- Pb7S4Se3 (space group P1): LDA computed highest occupied to lowest unoccupied eigenvalue gap 0.117 eV
- ζ-V4C3, (10-11) surface plane, 5.0 Å slab: PET-OMat-S (machine-learned potential) specific surface energy 3.24 J/m^2
- Sc6Al2CN (space group I4/mmm), Ge substituting for Al, 1 in 6: vdW-DF3-opt2 DOS within ~0.4 eV of EF 0.389 states/eV per atom
- V3Fe4Ga (space group Pmmm): r²SCAN (remark: doubtful) formation energy per atom -0.06 eV/atom
- MgAl2Se2S2 (space group C2): HSE06 formation energy per atom -1.21 eV/atom
- Al2AsSb (space group P3m1), (11-20) surface, 6.3 Å film: HSE12 CBM depth below vacuum 4.23 eV
- BeZn2Te3 (space group P3m1): SCAN (remark: doubtful: it includes the strain energy of another functional's geometry) formation energy per atom -0.44 eV/atom
- ordered Ga0.6Al0.4P (space group Imm2), (100) surface plane, 7.7 Å slab: PBEsol+D3(BJ) CBM depth below vacuum 4.34 eV
- Bi2Se2Te (space group R3m), free-standing 2D crystal, 1L nanosheet: r2SCAN+D3(BJ) CBM effective mass 0.12 m_e
- Fe3IrSi4 (space group R3), neutral Fe-on-Ir antisite, 32-atom cell: LDA DOS within ~0.4 eV of EF 0.814 states/eV per atom, spin polarisation in the vicinity of the Fermi level 0.32 %, cell spin magnetic moment 2.815 μ_B, largest single-site spin moment (m_max) 0.249 μ_B
- Fe4Pt2Pd3 (space group C2/m): r²SCAN cell volume per atom 14.0 Å³/atom
- TiAu2 (space group I4/mmm), (101) surface plane, 9.5 Å slab: HISS DOS within ~0.2 eV of EF 0.299 states/eV per atom, spin polarisation in the vicinity of the Fermi level -6.64 %, largest single-site spin moment (m_max) 1.268 μ_B
- Pd3B (space group Pnma), Cu incorporated on the Pd sublattice (13-fold site), 1 in every 24 substituted: r²SCAN DOS within ~0.4 eV of EF 0.355 states/eV per atom
- Ti4As3 (space group I-43d), neutral As interstitial, 28-atom cell: HSE06 DOS within ~0.4 eV of EF 0.514 states/eV per atom
- Sc2Pd2Pt2Zn3 (space group Cm): PET-OMat-S (machine-learned potential) bulk modulus K 128 GPa
- Nb2WMo6 (space group C2/m), (110) surface plane, 8.4 Å slab: HSE03 computed Eg 0.00 eV
- YNiGe2 (space group Cmcm), (001) surface plane, 4.1 Å slab: LDA work function φ 4.43 eV
- α-magnesium silver antimonide: AM05 (remark: doubtful: it includes the strain energy of another functional's geometry) formation energy per atom -0.23 eV/atom
- Cu2ZnO3 (space group Pmmn), (100) surface, 7.8 Å film: r²SCAN average nearest-neighbor distance ⟨dNN⟩ 1.894 Å, slab thickness between the outermost nuclei 6.057 Å, minimum interatomic distance 1.837 Å
- GaS2 (space group P-1), free-standing 2D crystal, 1L nanosheet: PET-OMAD-S+D3(BJ) (machine-learned potential) cleavage energy Ecl 0.47 J/m^2
- ordered Ga0.5Al0.5N (space group P4/nmm), neutral Al antisite on the Ga site, 32-site supercell: HSE06 computed width of the largest electronic gap close to EF 3.506 eV, computed highest occupied to lowest unoccupied eigenvalue gap 3.506 eV
- MgScAu2 (space group Fm-3m), (110) surface plane, 14.0 Å slab: HSE12s computed Eg 0.00 eV
- ordered InGa3As0.5P0.5Bi3 (space group Imm2): HSE06 (remark: doubtful: it includes the strain energy of another functional's geometry) mixing enthalpy with respect to Amm2 InGa3AsBi3 and Amm2 InGa3PBi3 0.383 meV per atom
- ordered BaCuP0.5Sb0.5 (space group Amm2): AM05 DOS within ~0.4 eV of EF 0.273 states/eV per atom
- Zn7S4Te3 (space group R3m), I incorporated on the Te sublattice (site 1 of 3), 1 in every 9 substituted: PBEsol (remark: doubtful: it relaxed to a cell whose proportions differ from the given one's by over 8%) substitution energy E_sub 0.89 eV
- K3MnH5 (space group I4/mcm), neutral native Mn interstitial, 36-atom supercell, referenced to the pure elements: HSE06 (remark: not the ground state; doubtful: it includes the strain energy of another functional's geometry) ΔEf 2.97 eV
- InGeS3, Zn incorporated on the In sublattice in a sheet, 1 in every 8 substituted: PBEsol cell spin magnetic moment 0.985 μ_B, largest single-site spin moment (m_max) 0.046 μ_B
- ordered SiS1.5Se0.5 (space group Cm), Cl incorporated on the S sublattice (site 2 of 3), 1 in every 24 substituted: LDA (remark: doubtful: it includes the strain energy of another functional's geometry) substitution energy E_sub 1.47 eV
- Sc6MnGa5 (space group Immm), (001) surface plane, 13.9 Å slab: PBEsol DOS within ~0.2 eV of EF 0.445 states/eV per atom
- ordered W0.5Mo0.5Ge2 (space group Cmmm), neutral vacant Ge site (next to 5 Ge, 3 Mo and 2 W), 36-site supercell: HSE06 DOS within ~0.4 eV of EF 0.294 states/eV per atom
- CaIn2SnO6 (space group R3), neutral F in an interstitial position, 30-site supercell: optPBE-vdW cell spin magnetic moment 0.985 μ_B, largest single-site spin moment (m_max) 0.182 μ_B
- ordered ZrSe0.5Te1.5 (space group P-3m1): rVV10 C33 40.68 GPa, C44 13.24 GPa, Poisson's ratio (Hill) 0.236